Calculated properties

CuTa₂Te₄ (Pm, #6) by r2SCAN => E_form -0.34 eV/atom
Y2PdCu3 (Pmc21), no spin by r2SCAN => E_form -0.43 eV/atom
Zn₅Al₂S₈ (I4̄m2, #119) by r²SCAN+rVV10 => E_form -1.05 eV/atom
cubic SrSnO₃ (Pm3̄m, #221) by HSE06 => E_form -2.24 eV/atom
L21 ScNi₂Al by r2SCAN => E_form -0.62 eV/atom
Sc2V2O7 (C2/m) by r²SCAN+U+rVV10 => E_form -3.11 eV/atom
Au₈Ga (I4/mmm, #139) by r2SCAN => E_form -0.02 eV/atom
anti-Ruddlesden-Popper Ca4Sb2O (I4/mmm) by HSE06 => E_form -1.74 eV/atom
Ti3V2Si3 (P63/mcm) by r2SCAN => E_form -0.80 eV/atom
MgRuO₄ (I4₁md, #109) by r2SCAN => E_form -1.57 eV/atom
LuAg₁₆Al₈B₇S₃₂ (I4̄, #82) by B3LYP => E_form -0.72 eV/atom
ordered AlSb₀.₅P₀.₅ (P4̄m2, #115) by r²SCAN+rVV10 => E_form -0.41 eV/atom
Ge(TeO₃)₂ (P2₁/c, #14) by r2SCAN => E_form -1.34 eV/atom
LiCo₂Ge (Fm3̄m, #225) by r2SCAN => E_form -0.07 eV/atom
Fe₄Co₅Ge (C2/m, #12) by r2SCAN => E_form -0.21 eV/atom
La2Ni4ZnSb3 (P-4m2) by r2SCAN => E_form -0.71 eV/atom